Calculated properties

[PBE0-D3(BJ)/SMD//B3LYP-D4] the aqueous cleavage of the Si-N bond of Si(NHSiH3)F2-NHSiH3 (a cluster model of silicon nitride) by F⁻, 3 further explicit waters, etchant at 1 mol/L, an alternative to the lowest path found, associative path (remark: this method missed its lab check; ωB97M-V's Si-N barriers are far below those from measured etch rates): Gibbs free energy barrier at 25 °C (largest rise from the reactants or any preceding minimum) = 65.7 kJ mol⁻¹